DFT results

LaAs2O4I in P4/mmm | HSE06 (remark: without LO-TO splitting) | highest zone-center phonon frequency 544 cm⁻¹
Co2ZnGe2 in P-3m1, trigonal, lattice parameters set to Co2SiGe2 values | PBEsol (remark: without LO-TO splitting) | highest zone-center phonon frequency 289 cm⁻¹
Ti3InZn2 in P4/mmm, tetragonal | PET-OMAD-S (machine-learned potential) (remark: without LO-TO splitting) | highest zone-center phonon frequency 251 cm⁻¹
Cd2GeSiAs4 in I-4 | PBEsol (remark: without LO-TO splitting) | highest zone-center phonon frequency 371 cm⁻¹